{"compound": "Ga3B5N4As4", "space_group": "Cm, No. 8", "system": "neutral As-on-B antisite defect (AsB) (site 1 of 5), 32-atom simulation cell", "method": "PBEsol", "near-Fermi-level density of states (DOS, window half-width ≈ 0.4 eV) [states/eV per atom]": 0.109}
{"compound": "Pd3Mo2", "space_group": "I4/mmm, No. 139", "method": "vdW-DF3-opt2", "remark": "doubtful: it includes the strain energy of another functional's geometry", "E_f [eV atom⁻¹]": -0.1}
{"compound": "chalcopyrite CdGeAs2", "system": "substitutional Mo impurity at the Cd site (MoCd), substituted fraction x = 1/8", "method": "r2SCAN", "unit-cell edge length a [Å]": 5.929, "lattice parameter c [Å]": 11.43, "mean dopant-site bond length (CN = 4) [Å]": 2.444, "relative change in volume per atom [%]": -0.768}
{"compound": "InAu7Ge2", "space_group": "I4/mmm", "method": "PBEsol", "near-Fermi-level density of states (DOS, window half-width ≈ 0.4 eV) [states/eV per atom]": 0.358}